| formula | space group | system | method | remark | net moment [μB/atom] |
|---|---|---|---|---|---|
| Fe7Ni | I4/mmm | - | PBEsol+SOC | - | 2.2 |
| CdMoF6 | R-3 | (0001) biaxial strain, ε = -1.6% | LDA+SOC | - | 0.2 |
| Cs2KTiF6 | Fm-3m | (111) biaxial strain, ε = -2.25% | DFT (r2SCAN) | - | 0.1 |
| HfFe4Zr | F-43m | +1% uniaxial strain along [001] | GAM | - | 1.2 |
| LaNi5 | P6/mmm | on the lattice of PuNi5 | DFT (r2SCAN) | - | 0.3 |
| KGdTe2 | R-3m | uniaxial strain ∥ [1-100]: +0.5% | DFT (PBEsol) | - | 1.8 |
| IrNi5 | P-62m | (0001) biaxial strain, ε = +1.5% | DFT (PBEsol) | - | 0.7 |
| Cr2Ti3Hf2N7 | R3m | - | BEEF-vdW | - | 0.3 |
| Cr2Co | Fd-3m | on the lattice of Cr2Ru | DFT (LDA) | - | 0.1 |
| TaNbV2O6 | R3 | alternating spin-up and spin-down (0001) planes | rMS-RPBEl | - | 0.2 |
| FeCoPd6 | P4/mmm | - | PBEsol+SOC | - | 0.9 |
| K2TiFCl4 | P4/mmm | - | hybrid DFT (HSE06) | - | 0.1 |
| TaVAu4Ni2 | C222 | same cell size and shape as TaVPt4Ni2 | DFT (r2SCAN) | - | 0.3 |
| PtCoNi | P3m1 | - | v2-sregTM | - | 0.9 |
| C14H20MnN2S10 | P-1 | - | PBEsol+SOC | - | 0.1 |
| Fe6GaGe | P4/mmm | (001) biaxial strain, ε = +1.5% | rSCAN | - | 1.9 |
| FeNbGe2 | Pmmn | magnetic moments in a 90° spiral | DFT (PBEsol) | - | 0.0 |
| PuSn3 | Pm-3m | - | PBEsol+SOC | not the ground state | 1.2 |
| RuPd8 | I4/mmm | - | DFT (PBEsol) | doubtful: two programs disagree under PBEsol | 0.4 |
| Hf5Mn4Ru | P4/mmm | - | hybrid DFT (HSE06) | doubtful: it relaxed to a cell whose proportions differ from the given one's by over 8% | 0.8 |
| FePdPt2Ni4 | P-4m2 | at 6 GPa | DFT (r2SCAN) | - | 0.9 |
| V5Ag7 | C2/m | same cell size and shape as V5Pd7 | DFT (PBEsol) | doubtful | 0.1 |
| TiMnAu6 | C2/m | - | DFT (LDA) | - | 0.5 |
| Ta3NbFe4Co4Ga4 | P-43m | at 2 GPa | BEEF-vdW | - | 0.3 |